[HSE06] Ra2GdTaO6 [Fm-3m]: calculated minimum vertical gap between the valence and conduction bands = 4.95 eV, calculated fundamental gap including spin–orbit effects = 4.82 eV
[r2SCAN+rVV10] thallous chloroplatinate [Fm-3m, no. 225]: principal EFG component V_zz at the Tl site = 0.00 ×10²¹ V/m², principal EFG component V_zz at the Pt site = 0.00 ×10²¹ V/m², principal EFG component V_zz at the Cl site = 25.8 ×10²¹ V/m², Cl-site field-gradient asymmetry parameter = 0.00, magnitude of C_Q(Cl) = 51.0 MHz, highest pure quadrupole resonance frequency of chlorine = 25.5 MHz
[r2SCAN shifted to the HSE06 gap] Li₄PdZrO₆ [C2, no. 5]: refractive index extrapolated to infinite wavelength = 2.18, clamped-ion dielectric permittivity ε(∞) = 4.76, 589 nm refractive index = 2.28, long-wavelength birefringence = 0.111, birefringence at 589 nm = 0.133, ν_d = 16
[r2SCAN+rVV10] C2H6Te2 [C2/c]: electron effective mass at 10° from the normal to the bc plane = 0.16 mₑ, effective mass of electrons at an angle of 10° to the crystallographic c axis = 3.1 mₑ, electron mass parallel to the b-axis = 13 mₑ
[r2SCAN+rVV10] CsAgCu₂S₂ [C2/m, no. 12]: electron band mass = 0.50 mₑ
[r2SCAN+rVV10] Tl2HfCl2F4 [C2/m]: mean Bader charge on thallium atoms = 0.85 e, mean Bader charge on hafnium atoms = 2.78 e, mean Bader charge on chlorine atoms = -0.69 e, mean Bader charge on fluorine atoms = -0.77 e
[r2SCAN shifted to the HSE06 gap] orthorhombic lanthanum copper oxide: refractive index along the a axis at 589 nm = 2.34, real part of the refractive index for E ∥ b at 589 nm = 2.08, refractive index for 589 nm light polarised parallel to the c-axis = 2.38
[r2SCAN+rVV10 shifted to the HSE06 gap] CsRb₂VSe₄ [I-42m, no. 121]: refractive index extrapolated to infinite wavelength = 2.20, clamped-ion dielectric permittivity ε(∞) = 4.86, 589 nm refractive index = 2.61, long-wavelength birefringence = 0.018, birefringence at 589 nm = 0.154, photon energy at which the direct absorption coefficient reaches 1 μm⁻¹ = 2.15 eV